PET-OMat-S (machine-learned potential) gives the (10$\bar{1}$0) Zr$_2$NiZn$_3$ surface (space group P6$_3$/mmc, hexagonal) (d$_{slab}$ = 13.2 Å) a surface energy of 1.35 J/m².

DFT (PBEsol) gives the (100) Y$_4$SiSe$_3$ surface (space group I4/mmm, tetragonal) (d$_{slab}$ = 5.7 Å) a surface energy of 0.69 J/m².

DFT (LDA) gives the (001) CoCu$_2$Al$_4$ surface (space group C2/m, monoclinic) (d$_{slab}$ = 8.0 Å) (remark: doubtful: it includes the strain energy of another functional's geometry) a surface energy of 1.16 J/m².

MEAM (force field) gives the (110) MnFe$_3$CoNi surface (space group P4mm, tetragonal) (d$_{slab}$ = 6.9 Å) a surface energy of 2.07 J/m².